Calculated properties

| compound | symmetry | case | functional | remark | VBM depth below vacuum [eV] | experiment |
|---|---|---|---|---|---|---|
| TiSiO4 | Cmmm | (010) surface, 6.4 Å film | DFT-PBE | - | 7.73 | - |
| LiAuI4 | P21/c | sheet, 2 layers | HSE06@PBE | - | 6.57 | - |
| wurtzite ZnTe | P63mc | (10-10) surface, 3.7 Å film | PBE0@PBE | - | 6.24 | ZnTe (phase not stated): ionisation energy = 5.76 eV (photothreshold) |
| SrCaOsH6 | F-43m | (110) surface, 7.8 Å film | PW91 | - | 4.00 | - |
| ordered Mg0.6Zn0.4O (100) | No. 12 | 17.3 Å film | DFT-PBE | - | 4.13 | - |
| GeBiSbTe4 | No. 6 | 2D slab, 1 layer | rev-vdW-DF2 | doubtful | 5.37 | - |
| MgO | - | (110) film, about 8 Å thick, with Cd for the outermost Mg | PBE+D3(BJ) | - | 5.26 | - |
| InSe | No. 160 | 2D slab, 3 layers | TPSS | - | 5.54 | - |